A surface Hf atom (bonded to 6 O; 0.9 Å below the adsorbate-free surface's top heavy atom) beside reacted acetylacetone (enol) (split into C5H7O2 (on Hf) and H (on O)) on clean (001) face of HfO2 in the monoclinic phase (coverage 0.95 per nm²) was studied in r2SCAN on r2SCAN+rVV10 geometries (remark: the surface is metastable, as it has a lower form; other products may be lower), where its ground-state Bader charge of Hf equals 2.63 e and its Bader charge on core-ionised Hf, counting the hole's positive charge equals 2.77 e.